KZnInCl6 (space group P312) by SevenNet-0 (machine-learned potential) -> volume 29.1 Å³ per atom